Calculated properties

trigonal Ti4W5 (space group P-3m1, trigonal)
functional: DFT (PBEsol)
calculated electronic band gap: 0.0 eV

orthorhombic Fe2GeMnSi (space group Pmma, orthorhombic)
functional: hybrid DFT (HSE06)
calculated electronic band gap: 0.0 eV

orthorhombic CeCoRu (space group Imma, orthorhombic)
functional: DFT (LDA)
calculated electronic band gap: 0.0 eV

cubic Kr (space group Fm-3m, cubic), pressurized to 4.5 GPa
functional: HSE06+D3
calculated electronic band gap: 9.1 eV
expt.: Kr (solid) at ambient pressure: band gap 11.6 eV (ionization to conduction band bottom)

antiperovskite Ca3OSn (space group Pm-3m, cubic), +1.5% (110) biaxial strain
functional: PBE0
calculated electronic band gap: 1.1 eV

orthorhombic F6PbZr (space group Cmme, orthorhombic)
functional: DFT (PBEsol)
calculated electronic band gap: 5.0 eV

orthorhombic Hf2NiSi4Ta (space group Pmm2, orthorhombic)
functional: MS2
calculated electronic band gap: 0.0 eV

monoclinic HgN3 (space group P2_1/c, monoclinic), pressurized to 2 GPa
functional: MS1
calculated electronic band gap: 2.4 eV

ScPt5P (space group P4/mmm)
functional: WC
calculated electronic band gap: 0.0 eV

rhombohedral BaBi2HfO6 (space group R3, rhombohedral), same cell size and shape as SrBi2HfO6
functional: DFT (PBEsol)
calculated electronic band gap: 2.9 eV

trigonal CsKSeTe (space group P3m1, trigonal), uniaxial ε_[11-20] = +2.4%, ε⊥ = 0
functional: mTASK
calculated electronic band gap: 2.1 eV

orthorhombic Fe2Mn3NiPt2 (space group Pmm2, orthorhombic), +3% (001) biaxial strain
functional: DFT (r2SCAN)
calculated electronic band gap: 0.0 eV

fluorite-type PtSn2 (space group Fm-3m, cubic), +0.75% (111) biaxial strain
functional: hybrid DFT (HSE06)
calculated electronic band gap: 0.0 eV

Pd5Ag2Bi (space group I4/mmm)
functional: SCAN+rVV10
calculated electronic band gap: 0.0 eV

tetragonal BaIn6Zn (space group P4/mmm, tetragonal)
functional: HISS+SOC
calculated electronic band gap: 0.0 eV

cubic CGa2Mn6 (space group Fm-3m, cubic)
functional: DFT (r2SCAN)
calculated electronic band gap: 0.0 eV

Cs4CdAs2 (space group R-3m)
functional: evGW@r2SCAN
calculated electronic band gap: 1.7 eV

monoclinic Sc2SiTe5Y3 (space group C2/m, monoclinic), +0.8% (010) biaxial strain
functional: DFT (r2SCAN)
calculated electronic band gap: 0.0 eV

rhombohedral Mn2MoN (space group R3m, rhombohedral), +1% (11-20) biaxial strain
functional: HISS
calculated electronic band gap: 0.0 eV

monoclinic Al5As7In3P (space group Pm, monoclinic)
functional: PBE0-1/3
calculated electronic band gap: 3.1 eV

Li2CdSiSe4 (space group Pmn21)
functional: GW (G₀W₀@HSE06)
calculated electronic band gap: 3.7 eV

monoclinic F2INaSn (space group P2_1/m, monoclinic)
functional: r2SCANh
calculated electronic band gap: 3.7 eV

AgHf2N3 (space group P-3m1)
functional: hybrid DFT (HSE06)
calculated electronic band gap: 2.9 eV

tetragonal BrF2I3K2 (space group I4mm, tetragonal)
functional: hybrid DFT (HSE06)
calculated electronic band gap: 1.7 eV